Computed values

We ran DFT-PBE on the As_S defect (4-fold site) in Ag5PS4Cl2 [Amm2] (1 in 12) (remark: doubtful) and found that its net spin magnetization integrated over the cell is 0.496 μB and its largest on-site spin moment is 0.164 μB.